Simulation summary

r2SCAN meta-GGA gives F on O's site in amorphous InGaZnO4 (cooled at 3 K/ps) (charge +1, as a fluoride ion, with F bonded to Ga at 1.92 Å, In at 2.19 Å, In at 2.40 Å) (remark: a learned potential made the glass) a highest harmonic LVM wavenumber of the defect in a rigid host of 419 cm-1 and a net atomic charge of that F from Bader analysis of -0.79 e.